Computed values

Formula; Space group; System; Theory; Result
As2 Cu1 Ga3 Te2; P-4m2; +1% equibiaxial strain in (110); DFT-PBEsol; "elastic strain energy 1.267 meV per atom; average of the two in-plane principal stresses (tension taken as positive) 0.844 GPa"
Ag1 Au1 C2 Ir2 Lu4; I4/mmm; -; DFT-PBEsol; lowest ω_opt(Γ) (< 0 if imaginary) -34.21 cm^-1
Ni1 W2; Cmmm; -; DFT (r2SCAN); lowest ω_opt(Γ) (< 0 if imaginary) 116.0 cm^-1
TaW4; R-3m; +2% biaxial strain in the (11-20) plane; HISS; mean atomic volume 16 Å3/atom